Relaxed structures from a DFT study of interstitial Mn in InAlP2 (P-4m2)

They can include metastable forms and reference structures, such as a clean host or a free molecule. Learned potentials proposed many of the starting structures, and made any amorphous part.

A periodic cell (Al12In12MnP24, charge +2, net moment 5 μB), relaxed in HSE06:
49
Lattice="-4.0164 -8.0328 -5.6938 4.0164 -8.0328 5.6938 -8.0328 4.0164 5.6938" pbc="T T T"
Mn -4.015 -8.03 -2.853
Al -6.095 -5.959 -2.851
P -2.032 -12.073 -1.547
P -6.053 -8.036 -1.534
P -1.975 -8.032 -1.528
P -6.023 -4.002 -1.538
P -2.028 -3.996 -1.547
In -8.026 -4.002 0.005
In -4.024 -4.019 0.004
In -4.016 -8.033 0.143
P -0.001 -14.03 1.524
P -8.005 -6.007 1.543
P -8.01 -2 1.536
P -4.034 -2.009 1.531
P 0 -2.038 1.525
P -4.015 -10.076 1.57
P -0.007 -10.071 1.557
P -4.016 -5.992 1.574
P -0.005 -5.993 1.556
Al -6.026 -10.041 2.847
Al -9.976 -6.086 2.845
Al -2.076 -2.078 2.844
Al -6.02 -2.017 2.848
Al -9.972 -1.946 2.839
Al -2.01 -10.037 2.861
Al -6.019 -6.026 2.868
Al -2.009 -6.032 2.861
P -5.985 -12.053 4.122
P -5.997 -8.041 4.14
P -2.004 -8.035 4.141
P 1.965 -8.037 4.114
P -6.036 -4.016 4.148
P -5.991 0.005 4.124
P -2.011 -4.035 4.154
In -8.022 -7.966 5.616
In -8.019 -0.067 5.612
In -3.997 -8.024 5.692
In -0.011 -8.036 5.69
In -4.021 -4.031 5.69
In -0.013 -4.017 5.694
In -7.955 -4.016 5.771
In -4.08 -0.011 5.764
P -4.016 -6.026 7.234
P -0.018 -6.028 7.22
P -4.011 -2.035 7.242
Al -6.013 -6.027 8.52
Al -2.013 -6.022 8.521
Al -6.017 -2.013 8.527
In -4.019 -4.018 11.235

A periodic cell (Al12In12MnP24, charge +1, net moment 4 μB), relaxed in HSE06:
49
Lattice="-4.0164 -8.0328 -5.6938 4.0164 -8.0328 5.6938 -8.0328 4.0164 5.6938" pbc="T T T"
Al -6.025 -6.022 -2.871
P -1.955 -12.041 -1.577
P -6.059 -8.037 -1.595
P -1.975 -8.033 -1.583
P -6.048 -4.025 -1.576
P -1.975 -4.016 -1.578
In -4.019 -8.028 -0.136
In -4.008 -3.977 -0.098
In -8.045 -4.012 -0.025
In -0.021 -12.049 0.052
P 0.003 -14.077 1.541
P -4.023 -10.072 1.515
P 0.025 -10.016 1.536
P -8.047 -6.022 1.507
P -4.026 -5.982 1.51
P 0.019 -6.012 1.524
P -8.029 -2.028 1.537
P -4.025 -2.043 1.529
P 0 -2.006 1.529
Al -6.077 -10.09 2.824
Al -1.963 -10.073 2.825
Mn -4.007 -8.027 2.81
Al -10.038 -6.023 2.814
Al -6.079 -5.966 2.824
Al -1.963 -5.977 2.813
Al -10.037 -2.006 2.828
Al -6.023 -2.005 2.836
Al -2.007 -2.012 2.809
P -6.037 -12.057 4.136
P -6.055 -8.026 4.126
P -1.965 -8.026 4.133
P 1.988 -8.024 4.138
P -6.028 -3.999 4.136
P -2.025 -3.999 4.116
P -6.02 0.005 4.116
In 0.017 -4.042 5.594
In -8.028 -4.001 5.684
In -4.017 -4.011 5.67
In -8.013 0.01 5.676
In -4.024 -0.001 5.672
In -4.01 -8.021 5.776
In 0.04 -8.025 5.752
P -4.011 -5.988 7.241
P -0.001 -5.976 7.225
P -4.03 -2.007 7.209
Al -6.015 -6.014 8.54
Al -2.003 -6.018 8.53
Al -6.017 -2.008 8.525
In -4.027 -4.022 11.371

A periodic cell (Al12In12MnP24, net moment 3 μB), relaxed in HSE06:
49
Lattice="-4.0164 -8.0328 -5.6938 4.0164 -8.0328 5.6938 -8.0328 4.0164 5.6938" pbc="T T T"
Mn -3.964 -8.044 -3.302
Al -6.036 -5.959 -2.824
P -1.995 -12.09 -1.559
P -5.963 -8.03 -1.573
P -2.011 -8.03 -1.572
P -6.03 -3.985 -1.505
P -1.997 -3.98 -1.548
In -7.99 -8.03 0.012
In -8.043 -3.998 0.024
In -3.994 -4 -0.002
In -3.983 -8.024 0.064
P -3.981 -10.067 1.54
P -0.002 -10.079 1.51
P -7.988 -6.017 1.548
P 0.004 -5.99 1.509
P -3.987 -2.006 1.549
P 0.013 -13.884 1.628
P -3.982 -5.99 1.554
P 0.024 -2.195 1.639
P -8.008 -1.994 1.557
Al -5.991 -10.042 2.815
Al -5.986 -6.012 2.843
Al -1.978 -6.022 2.848
Al -5.992 -2.012 2.833
Al -1.982 -10.049 2.85
Al -9.98 -6.075 2.854
Al -2.013 -2.073 2.869
Al -9.996 -1.951 2.853
P -5.968 -12.052 4.087
P -5.964 -8.036 4.112
P -1.968 -8.036 4.134
P 1.979 -8.036 4.063
P -6.028 -4.012 4.144
P -5.946 0.003 4.117
P -2.012 -4.049 4.178
In -7.994 -8.023 5.598
In -7.984 -0.013 5.596
In -3.972 -8.039 5.681
In 0.038 -8.041 5.69
In -8.017 -4.017 5.713
In -4.023 -4.038 5.697
In 0.021 -4.029 5.683
P -4.003 -6.041 7.233
P 0.027 -6.032 7.225
P -3.989 -2.019 7.223
Al -6.025 -6.037 8.493
Al -1.979 -6.032 8.502
Al -6.018 -2.006 8.488
In -4.011 -4.024 11.212

A periodic cell (Al12In12MnP24, charge -1, net moment 2 μB), relaxed in HSE06 with forces of up to 0.16 eV/Å left:
49
Lattice="-4.0164 -8.0328 -5.6938 4.0164 -8.0328 5.6938 -8.0328 4.0164 5.6938" pbc="T T T"
Al -6.09 -6.073 -2.865
Al -2.02 -10.043 -2.829
P -2.051 -12.048 -1.56
P -6.149 -4.097 -1.635
P -1.878 -4.09 -1.604
P -6.012 -8.027 -1.513
P -2.018 -8.049 -1.55
In -4.012 -12.042 0.047
In -8.029 -8.025 0.014
In -4.004 -7.996 0.026
In -0.009 -7.953 -0.01
In -8.008 -4.023 0.041
In -0.012 -3.962 0.076
In -4.023 -3.912 0.121
P 0.015 -10.002 1.45
P -7.997 -1.999 1.539
P 0.001 -13.962 1.583
P -3.977 -10.013 1.558
P -8.037 -6.033 1.58
P -4.017 -5.986 1.565
P -0.002 -5.996 1.587
P -0.014 -1.925 1.574
P -4.018 -1.933 1.669
Al -5.985 -10.046 2.845
Al -9.989 -2.043 2.847
Al -1.965 -10.002 2.895
Al 1.972 -10.001 2.909
Al -6.018 -6.012 2.864
Al -2.022 -5.985 2.878
Al -6.037 -1.971 2.909
Al -1.996 -1.986 2.912
Mn 0.001 -11.563 3.28
P -5.985 -8.034 4.128
P -2.033 -7.984 4.149
P -6.001 -12.039 4.17
P 2.017 -7.981 4.166
P -6.014 -4 4.164
P -2.002 -3.995 4.179
P -6.051 0.038 4.197
In -8.031 -7.979 5.604
In -8.019 -11.964 5.703
In -0.018 -8.091 5.658
In -4.014 -7.992 5.727
In -4.01 -4.013 5.725
P -0.04 -6.068 7.202
P -4.039 -6.004 7.285
P -3.999 -1.996 7.257
Al -2.013 -6.013 8.551
Al -6.011 -1.992 8.55

A periodic cell (Al12In12MnP24, charge +3, net moment 4 μB), relaxed in HSE06:
49
Lattice="-4.0164 -8.0328 -5.6938 4.0164 -8.0328 5.6938 -8.0328 4.0164 5.6938" pbc="T T T"
Mn -4.018 -8.031 -2.856
Al -6.114 -5.959 -2.84
P -2.049 -12.073 -1.55
P -6.036 -8.041 -1.525
P -1.999 -8.029 -1.516
P -6.021 -4.007 -1.531
P -2.04 -3.99 -1.549
In -8.021 -4.003 0.015
In -4.028 -4.024 0.012
In -4.024 -8.033 0.167
P -7.998 -6.008 1.546
P -8.001 -2 1.539
P -4.037 -2.012 1.528
P -0.006 -2.021 1.549
P 0 -14.049 1.554
P -4.016 -10.084 1.57
P -0.014 -10.077 1.575
P -4.019 -5.988 1.581
P -0.011 -5.984 1.572
Al -6.025 -10.043 2.845
Al -9.96 -6.082 2.839
Al -9.951 -1.94 2.837
Al -2.027 -10.044 2.873
Al -6.019 -6.026 2.873
Al -2.025 -6.031 2.872
Al -2.097 -2.08 2.851
Al -6.016 -2.018 2.851
P -5.965 -12.055 4.12
P -5.982 -8.047 4.139
P -2.003 -8.037 4.139
P 1.944 -8.036 4.107
P -6.028 -4.016 4.149
P -5.973 0.009 4.12
P -2.016 -4.034 4.159
In -8.02 -7.938 5.565
In -8.012 -0.084 5.566
In -3.99 -8.024 5.697
In -0.022 -8.04 5.695
In -7.954 -4.013 5.746
In -4.024 -4.03 5.698
In -0.025 -4.018 5.698
In -4.077 -0.011 5.772
P -4.006 -6.027 7.232
P -0.016 -6.031 7.215
P -4.003 -2.033 7.242
Al -5.996 -6.027 8.508
Al -2.007 -6.023 8.517
Al -6.005 -2.011 8.514
In -4.019 -4.01 11.174

A periodic cell (Al12In12MnP24, charge +5, net moment 2 μB), relaxed in HSE06:
49
Lattice="-4.0164 -8.0328 -5.6938 4.0164 -8.0328 5.6938 -8.0328 4.0164 5.6938" pbc="T T T"
Mn -4.011 -8.013 -2.86
Al -6.102 -5.919 -2.862
P -2.042 -12.066 -1.557
P -6.026 -8.018 -1.562
P -1.995 -8.012 -1.555
P -6.009 -3.982 -1.539
P -2.026 -3.971 -1.548
In -8.02 -3.983 -0.035
In -4.02 -4 -0.002
In -3.996 -8.016 0.17
P 0.008 -14.036 1.548
P -7.99 -5.995 1.538
P -7.982 -1.968 1.544
P -4.014 -1.99 1.514
P -4.018 -10.071 1.552
P -0.023 -10.063 1.563
P -4.015 -5.966 1.562
P -0.017 -5.967 1.562
P 0.012 -2.003 1.55
Al -6.013 -10.036 2.829
Al -9.952 -6.084 2.84
Al -6.004 -6.021 2.846
Al -2.03 -6.019 2.844
Al -2.079 -2.072 2.83
Al -5.972 -1.984 2.835
Al -9.943 -1.905 2.84
Al -2.03 -10.029 2.852
P -5.976 -12.035 4.11
P -6.007 -8.034 4.115
P -1.992 -8.021 4.119
P 1.952 -8.023 4.101
P -6.049 -4.001 4.111
P -2.021 -4.026 4.143
P -5.976 0.029 4.104
In -3.995 -7.997 5.625
In -8.024 -7.937 5.582
In -8.005 -0.059 5.574
In -0.017 -8.021 5.679
In -4.027 -4.016 5.666
In -0.017 -4.006 5.695
In -4.063 0 5.727
In -7.938 -4 5.769
P -0.009 -6.02 7.201
P -4.016 -6.022 7.257
P -4.017 -2.021 7.253
Al -6.028 -6.012 8.521
Al -1.976 -5.997 8.512
Al -6.034 -2.003 8.519
In -4.024 -4 11.173

A periodic cell (Al12In12MnP24, charge +4, net moment 3 μB), relaxed in HSE06 with forces of up to 0.16 eV/Å left:
49
Lattice="-4.0164 -8.0328 -5.6938 4.0164 -8.0328 5.6938 -8.0328 4.0164 5.6938" pbc="T T T"
Mn -4.026 -8.037 -2.847
Al -6.101 -5.935 -2.847
P -2.063 -12.085 -1.552
P -2.031 -3.993 -1.552
P -6.024 -8.029 -1.545
P -2.023 -8.036 -1.549
P -6.014 -4.001 -1.526
In -8.019 -4 0.012
In -4.019 -4.015 0.008
In -8.087 -8.041 0.097
In -3.999 -8.029 0.208
P -7.999 -6.001 1.545
P -7.987 -1.998 1.533
P -4.029 -2.007 1.528
P -0.002 -2.004 1.548
P 0.01 -14.076 1.556
P -4.024 -10.091 1.572
P -0.027 -10.099 1.579
P -4.028 -5.971 1.583
P -0.026 -5.969 1.571
Al -6.031 -10.046 2.848
Al -9.956 -6.102 2.838
Al -2.093 -2.084 2.85
Al -6.004 -2.008 2.849
Al -9.928 -1.934 2.834
Al -2.034 -10.042 2.881
Al -6.028 -6.039 2.875
Al -2.037 -6.031 2.875
P -5.959 -12.053 4.119
P -5.985 -8.054 4.141
P -2.003 -8.034 4.139
P 1.937 -8.043 4.099
P -6.059 -4.017 4.133
P -5.952 0.018 4.108
P -2.038 -4.033 4.159
In -8.026 -7.939 5.557
In -7.994 -0.085 5.558
In -3.99 -8.021 5.693
In -0.023 -8.038 5.691
In -4.039 -4.031 5.717
In -0.034 -4.02 5.703
In -7.931 -4.02 5.805
P -4.008 -6.033 7.233
P -0.008 -6.034 7.213
P -4.013 -2.034 7.244
Al -5.998 -6.032 8.507
Al -1.997 -6.009 8.512
Al -6.018 -2.02 8.514
In -4.022 -4.011 11.151

A periodic cell (Al12In12MnP24, charge +5, net moment 4 μB), relaxed in HSE06:
49
Lattice="-4.0164 -8.0328 -5.6938 4.0164 -8.0328 5.6938 -8.0328 4.0164 5.6938" pbc="T T T"
Mn -4.023 -8.02 -2.86
Al -6.095 -5.917 -2.856
P -2.051 -12.068 -1.559
P -6.03 -8.016 -1.552
P -2.002 -8.015 -1.563
P -2.029 -3.975 -1.551
P -6 -3.978 -1.541
In -4.033 -12.037 0.009
In -8.013 -3.982 -0.046
In -4.016 -3.999 0.005
In -3.983 -8.011 0.189
P 0.012 -14.042 1.544
P -7.998 -5.987 1.542
P -7.984 -1.964 1.541
P -4.013 -1.993 1.516
P 0.002 -2.002 1.541
P -4.014 -10.069 1.556
P -0.022 -10.08 1.564
P -4.015 -5.958 1.566
P -0.019 -5.954 1.56
Al -6.007 -10.036 2.828
Al -9.963 -6.087 2.84
Al -6.006 -6.018 2.845
Al 1.998 -6.022 2.833
Al -2.086 -2.074 2.839
Al -5.974 -1.986 2.83
Al -9.944 -1.908 2.838
Al -2.029 -10.027 2.858
Al -2.03 -6.015 2.852
P -5.974 -12.036 4.107
P -6.006 -8.031 4.114
P -1.975 -8.018 4.117
P 1.939 -8.027 4.099
P -6.078 -4 4.115
P -2.009 -4.025 4.147
P -5.972 0.028 4.103
In -3.985 -7.998 5.605
In -8.031 -7.927 5.559
In -4.034 -4.02 5.637
In -8.005 -0.065 5.56
In -0.015 -8.022 5.694
In -4.063 -0.001 5.734
In -7.937 -4.001 5.804
P 0.004 -6.016 7.204
P -4.01 -6.02 7.259
P -4.018 -2.032 7.254
Al -6.026 -6.017 8.524
Al -1.964 -5.998 8.507
In -4.028 -3.996 11.158

A periodic cell (Al12In12MnP24, charge +2, net moment 5 μB), relaxed in DD-RSH-CAM with forces of up to 0.11 eV/Å left:
49
Lattice="-4.0164 -8.0328 -5.6938 4.0164 -8.0328 5.6938 -8.0328 4.0164 5.6938" pbc="T T T"
Mn -4.015 -8.03 -2.852
Al -6.097 -5.958 -2.85
P -2.034 -12.073 -1.554
P -2.031 -3.996 -1.555
P -6.076 -8.035 -1.524
P -1.953 -8.032 -1.519
P -6.023 -4.002 -1.543
In -8.026 -4.002 0.004
In -4.024 -4.019 0.004
In -4.015 -8.034 0.15
P -0.002 -14.007 1.514
P -8.005 -6.004 1.55
P -0.001 -2.06 1.515
P -8.009 -1.999 1.541
P -4.035 -2.009 1.535
P -4.014 -10.079 1.578
P -0.007 -10.071 1.567
P -4.015 -5.989 1.582
P -0.005 -5.994 1.565
Al -6.026 -10.041 2.848
Al -9.976 -6.087 2.845
Al -2.078 -2.079 2.844
Al -6.019 -2.018 2.848
Al -9.971 -1.945 2.838
Al -2.009 -10.037 2.863
Al -6.019 -6.025 2.869
Al -2.009 -6.032 2.863
P -5.982 -12.053 4.114
P -5.993 -8.04 4.131
P -2.004 -8.035 4.135
P 1.963 -8.037 4.106
P -6.031 -4.015 4.141
P -2.011 -4.036 4.148
P -5.991 0.004 4.114
In -8.021 -7.952 5.607
In -8.019 -0.08 5.604
In -3.996 -8.023 5.692
In -0.012 -8.036 5.689
In -4.02 -4.032 5.691
In -0.014 -4.017 5.693
In -7.941 -4.016 5.78
In -4.094 -0.012 5.772
P -4.016 -6.027 7.239
P -0.019 -6.028 7.225
P -4.011 -2.039 7.251
Al -6.012 -6.027 8.52
Al -2.013 -6.022 8.52
Al -6.018 -2.013 8.528
In -4.019 -4.018 11.228

A periodic cell (Al12In12MnP24, charge +1, net moment 4 μB), relaxed in DD-RSH-CAM:
49
Lattice="-4.0164 -8.0328 -5.6938 4.0164 -8.0328 5.6938 -8.0328 4.0164 5.6938" pbc="T T T"
Al -6.024 -6.024 -2.878
P -1.963 -12.037 -1.591
P -6.072 -8.034 -1.61
P -1.967 -8.034 -1.592
P -6.053 -4.037 -1.579
P -1.97 -4.02 -1.581
In -4.024 -8.028 -0.166
In -4.007 -3.941 -0.109
In -8.047 -4.017 -0.024
In -0.058 -12.052 0.065
P 0.007 -14.083 1.545
P -4.018 -10.092 1.502
P 0.033 -10.011 1.539
P -8.049 -6.026 1.512
P -4.023 -5.964 1.499
P 0.022 -6.01 1.526
P -8.029 -2.04 1.548
P -4.03 -2.036 1.541
P 0 -2.007 1.533
Al -6.086 -10.099 2.824
Al -1.947 -10.09 2.828
Mn -4.007 -8.028 2.812
Al -10.041 -6.02 2.81
Al -6.088 -5.958 2.824
Al -1.949 -5.961 2.817
Al -10.037 -2.006 2.829
Al -6.026 -2.003 2.841
Al -2.006 -2.007 2.804
P -6.037 -12.059 4.132
P -6.074 -8.027 4.141
P -1.947 -8.026 4.141
P 1.998 -8.023 4.123
P -6.023 -3.997 4.132
P -2.032 -3.988 4.112
P -6.022 0.004 4.11
In 0.014 -4.079 5.583
In -8.023 -3.997 5.682
In -4.018 -4.006 5.676
In -8.01 0.013 5.676
In -4.03 0 5.668
In -4.008 -8.021 5.806
In 0.076 -8.026 5.758
P -0.007 -5.984 7.236
P -4.033 -2 7.215
P -4.011 -5.979 7.254
Al -6.014 -6.017 8.545
Al -2.005 -6.02 8.537
Al -6.019 -2.007 8.525
In -4.027 -4.026 11.371

A periodic cell (Al12In12MnP24, net moment 3 μB), relaxed in DD-RSH-CAM:
49
Lattice="-4.0164 -8.0328 -5.6938 4.0164 -8.0328 5.6938 -8.0328 4.0164 5.6938" pbc="T T T"
Mn -3.973 -8.037 -3.251
Al -6.059 -5.913 -2.804
P -5.987 -8.031 -1.584
P -1.977 -8.029 -1.585
P -1.981 -12.118 -1.543
P -6.053 -3.961 -1.489
P -1.997 -3.95 -1.526
In -8.019 -8.035 0.01
In -3.982 -8.021 0.044
In -8.069 -3.988 0.04
In -4.005 -4.003 0.005
P -3.977 -10.053 1.526
P -0.005 -10.072 1.509
P -7.993 -6.028 1.547
P 0.007 -5.996 1.508
P -3.98 -6.004 1.553
P -8.011 -1.972 1.569
P -3.99 -2.008 1.553
P 0.017 -13.819 1.677
P 0.031 -2.253 1.682
Al -5.985 -10.041 2.797
Al -1.987 -10.046 2.841
Al -5.987 -6.022 2.832
Al -1.976 -6.034 2.841
Al -5.991 -2.011 2.833
Al -9.956 -6.129 2.88
Al -2.034 -2.117 2.883
Al -9.975 -1.896 2.883
P 1.965 -8.039 4.018
P -5.955 -12.049 4.056
P -5.962 -8.041 4.092
P -1.963 -8.041 4.119
P -6.013 -4.019 4.127
P -5.959 0.008 4.1
P -2.014 -4.074 4.179
In -7.98 -8.008 5.594
In -7.983 -0.027 5.594
In -3.97 -8.033 5.671
In 0.051 -8.044 5.679
In -7.984 -4.017 5.716
In -4.02 -4.045 5.704
In 0.02 -4.032 5.685
P -4.006 -6.047 7.244
P 0.031 -6.035 7.224
P -3.991 -2.019 7.225
Al -6.031 -6.038 8.482
Al -1.972 -6.027 8.49
Al -6.02 -2.008 8.479
In -4.018 -4.02 11.173

A periodic cell (Al12In12MnP24, charge +3, net moment 4 μB), relaxed in DD-RSH-CAM with forces of up to 0.11 eV/Å left:
49
Lattice="-4.0164 -8.0328 -5.6938 4.0164 -8.0328 5.6938 -8.0328 4.0164 5.6938" pbc="T T T"
Mn -4.019 -8.03 -2.856
Al -6.111 -5.96 -2.841
P -2.049 -12.069 -1.557
P -2.042 -3.993 -1.557
P -6.07 -8.039 -1.514
P -1.967 -8.029 -1.506
P -6.022 -4.007 -1.536
In -8.025 -4.003 0.014
In -4.028 -4.024 0.007
In -4.023 -8.032 0.158
P -0.004 -14.007 1.534
P -0.005 -2.058 1.529
P -8.002 -2.001 1.547
P -4.035 -2.013 1.535
P -4.017 -10.083 1.577
P -0.011 -10.071 1.589
P -7.999 -6.005 1.555
P -4.018 -5.988 1.587
P -0.009 -5.99 1.584
Al -9.964 -6.08 2.838
Al -9.957 -1.943 2.833
Al -6.025 -10.043 2.85
Al -2.027 -10.045 2.873
Al -6.019 -6.024 2.874
Al -2.024 -6.032 2.872
Al -2.091 -2.077 2.851
Al -6.016 -2.019 2.851
P -5.967 -12.056 4.114
P -5.981 -8.042 4.131
P -2.003 -8.038 4.134
P 1.947 -8.036 4.104
P -6.021 -4.015 4.142
P -5.976 0.005 4.112
P -2.015 -4.034 4.152
In -8.021 -7.927 5.562
In -8.014 -0.096 5.562
In -3.994 -8.026 5.697
In -0.02 -8.041 5.692
In -7.939 -4.014 5.749
In -4.022 -4.03 5.698
In -0.024 -4.017 5.693
In -4.092 -0.01 5.779
P -4.004 -6.028 7.24
P -0.017 -6.03 7.22
P -4.003 -2.035 7.253
Al -5.993 -6.027 8.511
Al -2.007 -6.024 8.521
Al -6.004 -2.012 8.518
In -4.018 -4.01 11.184

A periodic cell (Al12In12MnP24, charge +5, net moment 2 μB), relaxed in DD-RSH-CAM:
49
Lattice="-4.0164 -8.0328 -5.6938 4.0164 -8.0328 5.6938 -8.0328 4.0164 5.6938" pbc="T T T"
Mn -4.004 -8.014 -2.869
Al -6.078 -5.929 -2.866
P -2.024 -12.06 -1.571
P -6.025 -3.978 -1.557
P -2.015 -3.975 -1.559
P -6.066 -8.015 -1.546
P -1.945 -8.008 -1.537
In -8.03 -3.985 -0.035
In -4.022 -4.003 -0.047
In -3.998 -8.008 0.121
P 0.004 -13.997 1.502
P -7.99 -5.989 1.549
P -4.016 -1.997 1.542
P 0.022 -2.044 1.512
P -4.019 -10.063 1.57
P -0.015 -10.049 1.553
P -4.007 -5.959 1.585
P -0.004 -5.977 1.559
P -7.992 -1.975 1.553
Al -6.026 -10.041 2.841
Al -2.009 -10.026 2.838
Al 1.992 -10.031 2.822
Al -9.96 -6.072 2.835
Al -1.998 -6.016 2.838
Al -2.044 -2.067 2.831
Al -9.967 -1.91 2.83
Al -6.01 -6.009 2.856
Al -5.992 -1.984 2.853
P -5.987 -12.041 4.109
P -6.01 -8.028 4.105
P -2.005 -8.022 4.107
P 1.969 -8.026 4.095
P -6.044 -3.998 4.118
P -2.022 -4.028 4.134
P -5.991 0.021 4.112
In -4.003 -8.002 5.64
In -0.012 -8.025 5.644
In -8.018 -7.934 5.612
In -8.016 -0.064 5.598
In -4.023 -4.016 5.675
In -0.001 -4.002 5.669
In -4.073 0.001 5.734
In -7.941 -3.996 5.783
P -0.019 -6.024 7.226
P -4.023 -6.026 7.266
P -4.017 -2.021 7.266
Al -2 -6.008 8.532
Al -6.039 -2.005 8.518
In -4.023 -4.007 11.218

A periodic cell (Al12In12MnP24, charge +4, net moment 3 μB), relaxed in DD-RSH-CAM with forces of up to 0.15 eV/Å left:
49
Lattice="-4.0164 -8.0328 -5.6938 4.0164 -8.0328 5.6938 -8.0328 4.0164 5.6938" pbc="T T T"
Mn -4.014 -8.034 -2.862
Al -6.098 -5.951 -2.85
P -2.027 -12.076 -1.551
P -6.064 -8.036 -1.518
P -1.958 -8.029 -1.515
P -6.026 -3.995 -1.538
P -2.03 -3.992 -1.549
In -8.032 -4.002 -0.015
In -4.027 -4.02 -0.017
In -4.014 -8.027 0.134
P -0.005 -14.001 1.524
P 0.003 -2.07 1.524
P -4.032 -2.012 1.549
P -4.01 -10.077 1.582
P -0.01 -10.064 1.576
P -7.998 -6.008 1.565
P -4.01 -5.981 1.59
P -0.003 -6 1.575
P -8.004 -1.989 1.563
Al -9.975 -6.094 2.843
Al -2.074 -2.088 2.843
Al -9.979 -1.932 2.837
Al -6.014 -10.047 2.852
Al -2.012 -10.039 2.856
Al -6.008 -6.023 2.867
Al -2.006 -6.029 2.854
Al -6.009 -2.012 2.857
P -5.99 -12.053 4.122
P -6.004 -8.037 4.129
P -2 -8.033 4.131
P 1.958 -8.039 4.111
P -6.04 -4.016 4.144
P -5.995 0.001 4.125
P -2.005 -4.043 4.156
In -8.025 -7.954 5.603
In -8.025 -0.082 5.598
In -4.002 -8.017 5.652
In -0.015 -8.039 5.674
In -4.024 -4.031 5.658
In -0.007 -4.015 5.679
In -4.085 -0.017 5.748
In -7.961 -4.017 5.759
P -0.018 -6.031 7.235
P -4.013 -6.029 7.272
P -4.007 -2.042 7.275
Al -6.027 -6.028 8.523
Al -2 -6.024 8.536
Al -6.025 -2.018 8.529
In -4.028 -4.019 11.222

A periodic cell (Al12In12MnP24, charge +5, net moment 4 μB), relaxed in DD-RSH-CAM with forces of up to 0.13 eV/Å left:
49
Lattice="-4.0164 -8.0328 -5.6938 4.0164 -8.0328 5.6938 -8.0328 4.0164 5.6938" pbc="T T T"
Mn -4.013 -8.016 -2.866
Al -6.092 -5.925 -2.86
P -2.045 -12.061 -1.568
P -6.006 -3.979 -1.551
P -2.03 -3.982 -1.559
P -6.063 -8.016 -1.543
P -1.951 -8.011 -1.541
In -4.026 -12.034 0.01
In -8.019 -3.985 -0.045
In -4.017 -4.004 -0.005
In -3.991 -8.011 0.157
P 0.01 -13.989 1.521
P -7.984 -1.969 1.548
P -4.014 -1.998 1.522
P 0.004 -2.048 1.522
P -4.015 -10.06 1.562
P -0.012 -10.063 1.573
P -7.998 -5.988 1.553
P -4.012 -5.963 1.572
P -0.012 -5.969 1.57
Al -6.011 -10.032 2.833
Al -2.025 -10.031 2.85
Al -9.968 -6.076 2.839
Al -6.004 -6.01 2.845
Al -2.025 -6.019 2.845
Al 1.996 -6.023 2.837
Al -2.077 -2.069 2.835
Al -5.976 -1.985 2.834
Al -9.952 -1.914 2.834
P -5.979 -12.035 4.1
P -6.01 -8.022 4.106
P -1.982 -8.022 4.11
P 1.947 -8.031 4.096
P -6.054 -3.995 4.113
P -2.004 -4.028 4.136
P -5.989 0.023 4.101
In -3.993 -8.001 5.617
In -8.033 -7.93 5.577
In -4.021 -4.016 5.649
In -8.017 -0.065 5.572
In -0.013 -8.025 5.687
In -4.076 0 5.732
In -7.948 -4.001 5.778
P -0.004 -6.017 7.209
P -4.01 -6.021 7.265
P -4.021 -2.027 7.268
Al -6.022 -6.021 8.527
Al -1.971 -6.001 8.516
In -4.027 -3.997 11.183

A periodic cell (Al12In12MnP24, charge +2, net moment 5 μB), relaxed in HSE06:
49
Lattice="-4.0164 -8.0328 -5.6938 4.0164 -8.0328 5.6938 -8.0328 4.0164 5.6938" pbc="T T T"
Al -6.017 -6.029 -2.861
Al -2.01 -6.025 -2.847
P -1.974 -12.044 -1.57
P -6.067 -8.037 -1.58
P -1.969 -8.037 -1.571
P -1.98 -4.025 -1.554
P -6.048 -4.04 -1.547
In -4.019 -8.035 -0.153
In -4.006 -3.949 -0.078
In -8.046 -4.017 0
In -0.004 -0.015 -0.004
In -0.064 -12.06 0.07
P 0.006 -14.084 1.548
P -4.016 -10.071 1.525
P 0.028 -10.023 1.543
P -8.051 -6.028 1.527
P -4.018 -5.998 1.524
P 0.022 -6.016 1.537
P 0 -2.01 1.54
P -8.031 -2.043 1.57
P -4.023 -2.038 1.557
Al -6.093 -10.111 2.844
Al -1.943 -10.103 2.845
Mn -4.015 -8.03 2.841
Al -10.046 -6.022 2.827
Al -6.095 -5.959 2.843
Al -1.939 -5.962 2.839
Al -1.996 -2.01 2.827
Al 2.014 -10.043 2.868
Al -6.026 -2.005 2.861
P 1.997 -8.032 4.148
P -2.028 -3.996 4.146
P -6.02 -0.002 4.141
P -6.027 -12.068 4.154
P -6.053 -8.035 4.16
P -1.975 -8.033 4.166
P -6.023 -4.002 4.156
In 0.014 -4.084 5.612
In -8.026 -4.002 5.698
In -4.024 -4.019 5.698
In -8.013 0.009 5.692
In -4.027 -0.003 5.69
In -4.016 -8.033 5.837
In 0.078 -8.033 5.772
P -4.034 -2.009 7.225
P -4.016 -5.992 7.268
P -0.005 -5.993 7.25
Al -6.02 -2.017 8.542
Al -2.009 -6.032 8.555

A periodic cell (Al12In12MnP24, charge -1, net moment 2 μB), relaxed in DD-RSH-CAM with forces of up to 0.15 eV/Å left:
49
Lattice="-4.0164 -8.0328 -5.6938 4.0164 -8.0328 5.6938 -8.0328 4.0164 5.6938" pbc="T T T"
Al -6.133 -6.09 -2.873
Al -2.017 -10.021 -2.788
P -6.311 -4.087 -1.675
P -1.805 -3.977 -1.655
P -2.035 -12.049 -1.551
P -6.03 -8.005 -1.495
P -2.015 -7.997 -1.532
In -4.002 -12.043 0.049
In -8.051 -8.013 0.037
In -4.016 -7.964 0.039
In -0.001 -7.961 0.002
In -8.077 -4.043 0.102
In 0.005 -3.954 0.128
In -4.117 -3.902 0.101
P -3.973 -10.004 1.543
P 0.07 -10.027 1.505
P 0.002 -13.997 1.588
P -8.043 -6.041 1.637
P -4.028 -5.97 1.596
P -0.013 -6.01 1.608
P -7.981 -1.992 1.551
P -0.002 -1.915 1.617
P -4.019 -1.922 1.678
Al -5.969 -10.044 2.842
Al -9.958 -1.997 2.846
Al -2.017 -10.002 2.927
Al -6.014 -6.005 2.888
Al -2.032 -5.974 2.889
Al 2.014 -6.015 2.861
Al -6.029 -1.956 2.921
Al -1.996 -1.956 2.918
Mn -0.044 -11.872 3.148
P -5.973 -8.04 4.117
P -2.032 -7.985 4.135
P 2.002 -8.017 4.142
P -6.01 -12.034 4.163
P -6.018 -3.988 4.167
P -1.976 -3.971 4.157
P -6.064 0.045 4.206
In -0.031 -8.102 5.65
In -8.003 -7.999 5.596
In -8.039 -12.02 5.679
In -4.005 -8.005 5.711
In -3.987 -3.967 5.689
P -0.044 -6.08 7.188
P -3.948 -5.974 7.214
P -4 -1.991 7.277
Al -5.901 -5.959 8.514
Al -1.994 -6.012 8.561
